Simulation summary

ωB97M-V//ωB97X-D3(BJ) run on gas-phase ligand exchange Ir(EtCp)(CO)2 + AlCl3 → IrCl(CO)2 + Al(EtCp)Cl2 (remark: not checked against measurements) finished: enthalpy of the singlet transition state for step 2 of 2 relative to the separated reactants at 298 K = 26.4 kJ/mol
PW6B95-D3(BJ)//ωB97X-D3(BJ) run on gas-phase protolysis Ti(N(CH3)2)2Cl2 + N2H4 → Ti(N(CH3)2)2(NH2NH)Cl + HCl (remark: the same calculation in ωB97M-V missed its lab check on activation energies; DFT didn't confirm the whole path) finished: enthalpy of the singlet transition state for step 1 of 2 relative to the separated reactants at 298 K = 9.3 kJ/mol
CCSD(T)//ωB97X-D3(BJ) run on the gas-phase ligand exchange BBr3 + TiCl4 → BBr2Cl + TiBrCl3 (remark: not checked against measurements; its basis overbinds saddles with such heavy atoms, so the barrier is probably too low) finished: enthalpy of the singlet transition state for step 2 of 2 relative to the separated reactants at 298 K = 24.6 kJ/mol
ωB97M-V//ωB97X-D3(BJ) run on the gas-phase ligand exchange Co(EtCp)2 + AlH3 → CoH(EtCp) + AlH2(EtCp) (remark: not checked against measurements) finished: transition-state enthalpy at 298 K relative to the separated reactants, quartet path, step 1 of 2 = -11.7 kJ/mol
PBE0-D3(BJ)//ωB97X-D3(BJ) (ωB97X-V for some structures) run on gas-phase reaction of MoI4 with Si2H6 giving the oxidative-addition product Mo(SiH3)2I4 (remark: the same calculation in ωB97M-V missed its lab check on activation energies; DFT didn't confirm the whole path; spin-contaminated) finished: enthalpy of the singlet transition state for step 1 of 2 relative to the separated reactants at 298 K = 15.7 kJ/mol
r²SCAN-D4//ωB97X-D3(BJ) run on gas-phase ligand exchange Sc(Me-amd)Cp2 + SiH3N(CH3)2 → Sc(N(CH3)2)Cp2 + SiH3N(C(CH3)(NCH3))(CH3), Me-amd: N,N'-dimethylacetamidinate (remark: not checked against measurements) finished: enthalpy of the singlet transition state for step 2 of 2 relative to the separated reactants at 298 K = 65.2 kJ/mol
PW6B95-D3(BJ)//ωB97X-D3(BJ) run on ligand-exchange pathway from RuH2Cl2 + SiH4 to RuH3Cl + SiH3Cl in the gas phase (remark: not checked against measurements; DFT didn't confirm the whole path) finished: enthalpy of the singlet transition state for step 2 of 2 relative to the separated reactants at 298 K = 17.6 kJ/mol
PBE0-D3(BJ)//ωB97X-D3(BJ) run on the gas-phase reaction Ru(cyclo[CHCHCHCHN])(EtCp) + Si(NH2)4 → Ru(cyclo[CHCHCHCHN])(NH2) + Si(NH2)3(cyclo[C(CH2CH3)CHCHCHCH]), second reactant: a molecular model of an amino group; surface modeled: silicon nitride (remark: not checked against measurements) finished: enthalpy of the singlet transition state for step 1 of 2 relative to the separated reactants at 298 K = 259.4 kJ/mol